Relaxed structures from a DFT study of an O vacancy in amorphous In-Ga-Zn oxide (In:Ga:Zn = 2:1:1)

They can include metastable forms and reference structures, such as a clean host or a free molecule. Learned potentials proposed many of the starting structures, and made any amorphous part.

A periodic cell (Ga18In36O98Zn18, charge +2), relaxed in r2SCAN:
170
Lattice="13.0108 0 0 0 13.0108 0 0 0 13.0108" pbc="T T T"
Zn 5.18 6.206 0
Zn 8.098 5.024 0.137
O 8.902 6.81 0.141
O 5.789 10.343 0.116
O 7.55 3.063 0.23
O 2.896 12.805 0.259
O 11.612 7.04 0.427
Zn 4.159 3.306 0.62
O 6.185 0.053 0.683
Ga 7.658 1.25 0.695
O 12.818 4.236 0.671
O 6.35 7.532 0.797
In 1.495 10.949 0.773
In 11.869 0.277 0.914
Zn 10.175 10.34 0.909
Ga 0.097 6.021 1.135
Zn 1.199 2.891 1.153
Zn 2.586 7.707 1.249
Zn 11.085 3.391 1.258
O 4.401 5.04 1.289
O 3.186 9.641 1.26
O 9.62 4.653 1.489
O 0.023 9.589 1.509
Zn 5.743 11.289 1.823
O 10.557 12.052 1.829
O 2.972 2.524 1.939
O 0.397 1.215 1.956
In 10.13 6.876 2.007
O 1.617 6.353 2.211
In 2.711 0.414 2.269
O 8.532 1.448 2.285
O 9.677 9.03 2.358
In 8.456 3.454 2.701
In 6.948 7.796 2.7
O 12.024 6.184 2.833
O 1.596 11.639 2.833
Ga 4.991 4.946 3.008
O 6.201 9.708 3.044
O 4.401 12.072 2.969
O 6.451 3.832 3.08
Zn 9.392 12.975 3.131
O 11.155 2.856 3.197
Zn 12.386 10.144 3.187
O 8.495 6.548 3.358
In 3.154 10.331 3.421
Ga 12.692 1.817 3.611
O 0.787 3.344 3.581
O 5.43 6.649 3.608
O 2.899 8.277 3.781
Ga 9.383 10.093 3.859
O 8.227 11.57 3.884
In 0.922 7.123 3.956
Ga 2.533 2.992 4.098
In 12.013 4.616 4.234
O 2.818 1.101 4.295
O 3.899 4.225 4.305
O 11.013 10.707 4.42
O 0.233 8.947 4.497
O 12.694 0.269 4.556
Ga 4.292 7.595 4.696
Zn 6.436 2.987 4.787
O 8.663 3.838 4.786
Ga 6.64 10.09 4.782
O 6.366 1.106 4.93
Ga 8.739 5.762 5.025
In 4.629 12.931 4.993
O 9.706 0.688 5.091
Zn 1.51 12.661 5.052
O 8.302 9.217 5.168
O 10.538 5.876 5.409
O 3.136 11.312 5.357
O 0.239 5.846 5.513
O 5.364 8.867 5.582
In 10.051 2.594 5.822
O 6.072 11.472 5.812
In 11.337 12.272 5.83
In 7.811 12.797 5.764
O 11.992 3.227 5.883
O 2.199 3.28 6.012
O 4.081 6.593 6.233
O 7.554 6.114 6.342
Ga 0.58 9.242 6.251
O 5.838 3.612 6.515
In 3.876 4.536 6.574
Ga 11.519 6.617 6.796
O 2.326 8.982 6.772
O 12.699 10.746 6.824
O 1.172 0.181 6.898
O 9.283 11.643 6.921
O 4.098 0.548 6.986
In 0.517 4.279 7.018
In 6.026 7.4 7.074
In 9.084 9.565 7.122
In 4.05 10.31 7.061
O 12.861 7.861 7.311
In 2.385 1.691 7.428
O 7.146 0.674 7.68
In 5.439 1.882 7.716
O 9.118 3.025 7.684
O 10.246 7.834 7.653
O 11.413 0.209 7.756
In 7.259 4.607 7.853
O 2.255 5.397 7.924
In 2.859 7.398 8.002
O 11.883 5.285 8.138
O 7.467 8.628 8.141
O 4.68 8.564 8.3
In 0.854 11.749 8.293
O 3.773 3.057 8.368
O 5.674 5.833 8.466
O 0.953 2.833 8.578
O 5.439 11.036 8.646
Ga 10.194 12.211 8.691
Zn 12.56 1.422 8.828
Ga 8.2 1.851 8.846
In 11.881 8.905 8.832
O 2.75 10.926 8.839
O 10.285 10.28 8.856
Zn 8.773 7.3 8.964
O 8.691 5.431 9.148
Zn 7.024 12.247 9.108
O 6.603 2.895 9.173
In 10.227 4.051 9.354
Ga 6.199 9.398 9.399
O 8.841 0.243 9.469
In 2.57 4.136 9.674
O 0.267 10.215 9.655
Zn 12.681 6.003 9.808
O 0.417 0.011 9.917
Ga 4.193 11.708 9.94
O 2.137 7.865 9.953
O 11.463 2.433 10.082
O 7.591 10.626 10.185
Zn 5.508 6.325 10.307
Ga 2.099 9.709 10.294
O 3.342 0.256 10.507
O 8.765 2.749 10.513
O 12.038 7.683 10.542
O 10.734 12.185 10.62
O 1.035 5.055 10.746
O 9.119 8.115 10.717
O 3.729 5.51 10.82
O 6.089 8.169 10.793
O 5.831 12.618 10.766
In 9.617 10.232 10.89
O 11.17 4.986 11.012
O 3.812 10.227 11.07
Zn 12.454 11.4 11.1
In 10.008 1.14 11.228
In 6.722 3.292 11.273
Ga 2.406 6.679 11.413
In 1.577 0.52 11.571
In 12.641 3.507 11.592
In 10.422 6.786 11.683
O 6.574 5.329 11.8
O 1.34 9.876 11.989
O 4.891 2.558 12.078
In 7.155 11.653 12.132
In 4.629 0.525 12.24
O 1.352 2.471 12.15
O 11.235 10.005 12.239
In 7.546 8.3 12.311
O 8.554 0.244 12.451
O 3.766 7.593 12.602
In 12.777 8.633 12.563
Ga 4.288 9.408 12.668
O 0.196 12.319 12.692
O 1.161 6.996 12.771
O 8.536 10.148 12.763
O 11.205 1.976 12.873

A periodic cell (Ga18In36O98Zn18, charge +2), relaxed in HSE06:
170
Lattice="13.0108 0 0 0 13.0108 0 0 0 13.0108" pbc="T T T"
O 8.911 6.773 0.133
O 5.766 10.358 0.126
O 7.524 3.038 0.168
Zn 8.097 4.973 0.162
O 2.895 12.798 0.27
O 11.613 7.055 0.426
Zn 4.15 3.277 0.61
O 6.181 0.056 0.687
Ga 7.652 1.258 0.69
O 12.815 4.239 0.659
O 6.375 7.523 0.787
In 1.483 10.954 0.767
In 11.871 0.289 0.895
Zn 10.173 10.35 0.898
Ga 0.087 6.021 1.129
Zn 1.187 2.867 1.152
Zn 2.558 7.728 1.226
Zn 11.079 3.405 1.254
O 4.435 5.006 1.277
O 3.165 9.647 1.26
O 9.585 4.627 1.522
O 0.013 9.608 1.49
Zn 5.74 11.278 1.845
O 10.563 12.072 1.803
O 2.971 2.486 1.925
O 0.378 1.204 1.959
In 10.127 6.881 2.003
O 1.595 6.388 2.199
In 2.718 0.392 2.276
O 8.536 1.459 2.273
O 9.742 9.048 2.369
In 6.936 7.782 2.691
In 8.529 3.422 2.821
O 12.007 6.167 2.813
O 1.59 11.638 2.822
Ga 5.043 4.931 2.978
O 4.381 12.03 2.992
O 6.535 3.867 3.099
O 6.268 9.698 3.053
Zn 9.389 12.974 3.112
O 11.188 2.877 3.19
Zn 12.383 10.134 3.187
O 8.511 6.611 3.369
In 3.108 10.332 3.439
Ga 12.701 1.829 3.605
O 0.822 3.329 3.59
O 5.406 6.644 3.572
O 2.912 8.288 3.798
Ga 9.401 10.098 3.869
O 8.254 11.579 3.893
In 0.936 7.132 3.956
Ga 2.557 2.963 4.104
In 12.017 4.64 4.243
O 2.817 1.074 4.296
O 4.066 4.042 4.286
O 11.024 10.731 4.426
O 0.272 8.96 4.487
O 12.688 0.31 4.593
Zn 6.088 2.925 4.695
Ga 4.306 7.592 4.692
O 8.859 3.927 4.804
Ga 6.664 10.072 4.798
O 6.315 1.069 4.886
Ga 8.794 5.817 5.029
In 4.616 12.88 5.019
O 9.689 0.714 5.111
Zn 1.494 12.694 5.092
O 8.335 9.239 5.194
O 10.592 6.011 5.392
O 3.14 11.288 5.388
O 0.338 5.816 5.452
O 5.392 8.84 5.577
O 6.099 11.461 5.81
In 11.33 12.286 5.831
In 7.802 12.812 5.751
In 10.082 2.591 5.867
O 11.992 3.283 5.89
O 2.249 3.32 6.005
O 4.09 6.57 6.21
Ga 0.57 9.256 6.248
O 7.567 6.118 6.325
O 5.831 3.59 6.518
In 3.904 4.541 6.623
O 2.308 8.962 6.791
O 12.747 10.793 6.797
O 1.193 0.207 6.938
Ga 11.454 6.662 6.861
O 9.274 11.65 6.93
O 4.093 0.592 6.975
In 0.528 4.319 6.994
In 6.038 7.39 7.067
In 9.072 9.586 7.149
In 4.02 10.281 7.089
O 12.804 7.902 7.294
In 2.389 1.731 7.416
O 11.4 0.221 7.749
O 7.128 0.678 7.671
In 5.432 1.889 7.737
O 9.123 3.015 7.695
O 10.216 7.864 7.71
In 7.274 4.595 7.807
O 2.267 5.414 7.924
In 2.869 7.396 8.005
O 11.889 5.31 8.129
O 7.459 8.628 8.138
O 4.679 8.542 8.282
In 0.861 11.761 8.302
O 3.765 3.067 8.396
O 5.687 5.814 8.432
O 0.946 2.861 8.534
O 5.421 11.013 8.653
Ga 10.186 12.225 8.688
Zn 12.563 1.434 8.828
Ga 8.192 1.845 8.838
O 2.74 10.918 8.848
In 11.874 8.912 8.863
O 10.293 10.296 8.865
Zn 8.748 7.295 8.99
O 8.688 5.418 9.105
Zn 7.011 12.243 9.11
O 6.605 2.898 9.167
In 10.197 4.037 9.386
Ga 6.207 9.392 9.4
O 8.821 0.238 9.459
In 2.544 4.157 9.664
O 0.259 10.226 9.651
Zn 12.665 5.987 9.82
O 0.421 0.019 9.915
O 2.135 7.872 9.944
Ga 4.189 11.684 9.958
O 11.455 2.44 10.086
O 7.588 10.622 10.185
Zn 5.517 6.3 10.283
Ga 2.082 9.709 10.296
O 3.337 0.221 10.535
O 8.756 2.735 10.503
O 12.036 7.678 10.544
O 10.713 12.202 10.619
O 1.005 5.009 10.74
O 9.132 8.11 10.732
O 3.705 5.529 10.792
O 6.12 8.146 10.772
O 5.818 12.585 10.781
In 9.604 10.237 10.888
O 11.148 4.985 11.016
O 3.8 10.205 11.073
Zn 12.434 11.418 11.094
In 9.982 1.138 11.232
In 6.691 3.287 11.257
Ga 2.425 6.715 11.415
In 1.577 0.512 11.573
In 12.627 3.497 11.591
In 10.432 6.787 11.694
O 6.557 5.313 11.785
O 1.332 9.874 11.989
O 4.875 2.528 12.062
In 7.147 11.642 12.143
In 4.627 0.503 12.249
O 1.313 2.441 12.158
O 11.227 10.005 12.215
In 7.564 8.268 12.298
O 8.535 0.234 12.449
O 3.773 7.6 12.606
In 12.769 8.645 12.566
O 1.154 6.999 12.749
Ga 4.272 9.422 12.684
O 8.522 10.129 12.75
O 0.197 12.322 12.687
O 11.184 1.971 12.868
Zn 5.187 6.207 13.009

A periodic cell (Ga18In36O99Zn18), relaxed in r2SCAN:
171
Lattice="13.0108 0 0 0 13.0108 0 0 0 13.0108" pbc="T T T"
Zn 8.124 5.012 0.146
O 8.92 6.811 0.137
O 5.801 10.336 0.142
O 2.978 12.892 0.08
O 7.534 3.083 0.151
Zn 4.055 3.415 0.302
O 11.612 7.096 0.472
O 6.188 0.146 0.593
Ga 7.678 1.298 0.662
O 12.882 4.265 0.682
In 1.566 11.039 0.681
O 6.349 7.494 0.777
In 11.938 0.332 0.884
Zn 10.19 10.366 0.921
Zn 11.075 3.428 1.233
O 4.345 5.042 1.186
Ga 0.081 6.07 1.169
Zn 2.542 7.747 1.258
O 3.204 9.652 1.346
O 9.594 4.66 1.531
O 2.997 2.518 1.611
Zn 1.183 3.119 1.568
O 0.077 9.701 1.558
Zn 5.662 11.14 1.881
O 10.713 12.049 1.863
O 0.291 1.389 1.97
In 10.098 6.912 2.019
In 2.961 0.514 2.147
O 8.592 1.494 2.24
O 1.571 6.419 2.291
O 9.745 9.057 2.352
O 1.686 11.941 2.531
In 6.827 7.683 2.72
In 8.497 3.46 2.836
Ga 4.928 4.88 2.89
O 11.992 6.167 2.859
O 4.416 12.082 2.95
O 6.511 3.946 3.102
O 6.292 9.645 3.061
Zn 9.439 12.994 3.068
O 11.161 2.956 3.182
Zn 12.422 10.502 3.152
O 8.475 6.599 3.402
O 5.183 6.625 3.524
In 2.853 10.41 3.493
O 0.884 3.347 3.636
Ga 12.639 1.882 3.67
Ga 9.387 10.093 3.85
O 8.3 11.61 3.808
In 0.787 7.127 4.038
O 2.662 8.316 3.958
O 4.07 3.898 4.193
O 2.792 1.053 4.264
In 11.9 4.644 4.316
Ga 2.537 2.92 4.371
O 12.555 0.303 4.534
O 0.882 10.628 4.516
O 11.008 10.701 4.467
Zn 5.921 2.96 4.673
Ga 4.122 7.548 4.721
O 8.86 3.937 4.829
Ga 6.618 9.983 4.825
O 6.294 1.107 4.855
Zn 1.36 12.59 4.919
In 4.638 12.859 5.013
O 9.663 0.723 5.066
Ga 8.799 5.83 5.075
O 8.329 9.22 5.17
O 12.555 8.195 5.29
O 3.393 11.213 5.391
O 10.591 5.961 5.457
O 5.342 8.742 5.546
O 0.284 5.697 5.594
In 7.8 12.815 5.688
O 12.048 3.103 5.816
O 6.189 11.434 5.8
In 11.25 12.282 5.843
In 10.072 2.57 5.89
Ga 0.575 9.564 5.971
O 2.312 3.285 6.179
O 7.498 6.12 6.313
O 3.873 6.563 6.266
O 5.77 3.573 6.54
Ga 11.828 6.845 6.594
O 1.216 0.051 6.821
O 2.167 9.082 6.798
O 9.289 11.653 6.909
O 4.104 0.525 7.003
In 3.926 4.584 7.049
In 0.478 4.191 7.117
In 5.94 7.355 7.097
In 9.139 9.568 7.103
In 4.033 10.209 7.107
O 12.507 10.576 7.102
In 2.381 1.586 7.515
O 7.154 0.671 7.637
O 10.435 7.929 7.582
O 11.339 0.269 7.73
O 9.115 3.022 7.687
In 5.42 1.849 7.77
In 7.287 4.57 7.774
O 0.123 7.447 7.919
In 2.402 7.376 7.93
O 2.202 5.298 8.14
O 7.501 8.579 8.099
O 11.825 5.123 8.164
O 4.67 8.531 8.306
In 0.903 11.687 8.288
O 5.558 5.697 8.408
O 0.922 2.708 8.572
O 3.745 2.958 8.57
O 5.477 11.004 8.629
Ga 10.179 12.213 8.698
Zn 12.499 1.393 8.85
Ga 8.21 1.833 8.826
In 11.98 9.006 8.78
Zn 8.902 7.306 8.893
O 10.267 10.299 8.894
O 2.792 10.89 8.859
O 6.633 2.906 9.124
O 8.679 5.448 9.068
Zn 7.057 12.205 9.07
In 10.272 4.104 9.334
Ga 6.233 9.355 9.371
O 8.806 0.217 9.475
Zn 12.798 6.221 9.538
O 0.458 0.003 9.85
O 0.336 10.247 9.765
Ga 4.244 11.7 9.914
In 2.46 3.916 9.964
O 2.205 7.879 9.992
O 11.463 2.442 10.098
O 7.594 10.586 10.205
O 3.407 0.295 10.333
Zn 5.395 6.293 10.262
Ga 2.156 9.704 10.34
O 8.771 2.742 10.474
O 12.023 7.762 10.589
O 10.752 12.241 10.602
O 0.942 5.236 10.735
O 9.129 8.093 10.694
O 5.887 12.602 10.731
O 6.088 8.109 10.75
In 9.636 10.207 10.904
O 3.684 5.432 10.973
O 3.843 10.28 11.115
Zn 12.464 11.486 11.078
In 10.022 1.18 11.231
In 6.768 3.366 11.196
O 10.985 4.892 11.178
In 1.662 0.614 11.444
Ga 2.323 6.644 11.412
O 1.535 2.675 11.55
In 12.635 3.615 11.576
In 10.471 6.793 11.678
O 4.877 2.642 11.826
O 6.589 5.379 11.751
In 4.696 0.616 12.108
O 1.43 9.811 12.055
In 7.17 11.659 12.159
In 7.552 8.25 12.275
O 11.267 10.105 12.264
O 8.627 0.228 12.492
O 3.739 7.631 12.614
In 12.771 8.689 12.593
O 0.271 12.442 12.604
Ga 4.275 9.42 12.71
O 1.159 7.032 12.84
O 8.544 10.123 12.765
O 11.25 2.031 12.851
Zn 5.141 6.231 12.928
